Simulation summary

[LAK ΔSCF on r²SCAN geometries] a-InGaZnO₄, O atom (neighbours Zn at 1.98 Å (which has 4 O), In at 2.08 Å (5 O), In at 2.13 Å (4 O), Ga at 2.32 Å (4 O); 2.23 Å from the defect) at an O vacancy (charge 0; the missing O was bonded to 1 In, 2 Ga and 1 Zn; nearest metals Ga at 1.5 Å, Ga at 1.7 Å, Zn at 2.2 Å, In at 2.4 Å and Ga at 3.5 Å) (remark: not checked against measurements; a learned potential made the glass): O 1s binding energy relative to the average for oxygen in the defect-free film = 0.06 eV